Calculated properties

PBE0@PBE run on In2SeS (space group C2/m), sheet, 2 layers finished: calculated band-gap energy = 3.0 eV
r²SCAN+D3(BJ) run on Hg2SO4 (space group P2/c, No. 13) finished: harmonic average of the effective mass of holes over crystal directions = 0.512 m_e